Simulation summary

Q: What does LDA give for CaCsCO₃F in P6̄m2, hexagonal?
A: The direction-averaged optical dielectric constant is 2.686, the long-wavelength refractive index n_∞ averaged over polarisation directions is 1.639 and the Δn (n_e − n_o) is -0.120.

Task: estimate the HLE16 result for CsK3Cl4 in Cmmm.
Answer: direction-averaged optical dielectric constant 1.973 and long-wavelength refractive index n_∞ averaged over polarisation directions 1.405

Task: estimate the LDA result for the barium magnesium carbide BaMgC₄ in Cmmm, orthorhombic.
Answer: direction-averaged optical dielectric constant 3.582 and long-wavelength refractive index n_∞ averaged over polarisation directions 1.893

Task: estimate the r²SCAN result for the silver gold selenide Ag₃AuSe₂ in R3̄c, rhombohedral (remark: doubtful).
Answer: direction-averaged optical dielectric constant 12.28 and long-wavelength refractive index n_∞ averaged over polarisation directions 3.505

Q: What does r2SCAN+D4 give for weberite Sr₂Sb₂O₇ (-2.4% biaxial strain in the (001) plane)?
A: The direction-averaged optical dielectric constant is 3.636 and the long-wavelength refractive index n_∞ averaged over polarisation directions is 1.907.

Q: What does r2SCAN+D3(BJ)-ATM give for ZnAg₂SiO₄ in I4̄2m, tetragonal (remark: doubtful)?
A: The direction-averaged optical dielectric constant is 4.231 and the long-wavelength refractive index n_∞ averaged over polarisation directions is 2.057.

Task: estimate the r²SCAN result for ScSb₂SeS₃Br in Cm, monoclinic.
Answer: direction-averaged optical dielectric constant 8.415 and long-wavelength refractive index n_∞ averaged over polarisation directions 2.901

Q: What does PBEsol give for Al₃InP₂Sb₂ in Cm, monoclinic (remark: doubtful)?
A: The direction-averaged optical dielectric constant is 11.37 and the long-wavelength refractive index n_∞ averaged over polarisation directions is 3.372.

Q: What does r2SCAN+D3(BJ) give for the francium indium sulfide FrInS₂ in C2/c, monoclinic?
A: The direction-averaged optical dielectric constant is 3.776 and the long-wavelength refractive index n_∞ averaged over polarisation directions is 1.943.

Q: What does SG4 give for GeSe2O6 in P21/c (+1% biaxial strain in the (100) plane)?
A: The direction-averaged optical dielectric constant is 3.477 and the long-wavelength refractive index n_∞ averaged over polarisation directions is 1.865.

Q: What does r²SCAN give for Sr2LaTaSe6 in R-3 (on the lattice of Ba2LaTaSe6) (remark: doubtful)?
A: The direction-averaged optical dielectric constant is 8.504 and the long-wavelength refractive index n_∞ averaged over polarisation directions is 2.916.

Q: What does AK13 give for TiIrZnAl in F-43m (remark: doubtful)?
A: The direction-averaged optical dielectric constant is 26.07 and the long-wavelength refractive index n_∞ averaged over polarisation directions is 5.106.

Task: estimate the r2SCAN+D3(BJ) result for Al₂Zn₃S₅Se in R3, rhombohedral (-1% biaxial strain in the (0001) plane).
Answer: direction-averaged optical dielectric constant 5.106, long-wavelength refractive index n_∞ averaged over polarisation directions 2.260 and Δn (n_e − n_o) 0.024

Q: What does PBEsol give for Al4PAsSb2 in Amm2 (remark: doubtful)?
A: The direction-averaged optical dielectric constant is 10.72, the κ_l,avg (300 K) is 27.97 W/m·K, the Tr(κ_L)/3 at 300 K with zero isotopic mass variance is 28.44 W/m·K and the long-wavelength refractive index n_∞ averaged over polarisation directions is 3.275.

Task: estimate the r²SCAN result for Cs2MgZnAg2Se4 in C222.
Answer: direction-averaged optical dielectric constant 4.735 and long-wavelength refractive index n_∞ averaged over polarisation directions 2.176

Q: What does PBEsol give for AlIn3S2Se4 in P1 (remark: doubtful)?
A: The direction-averaged optical dielectric constant is 6.997 and the long-wavelength refractive index n_∞ averaged over polarisation directions is 2.645.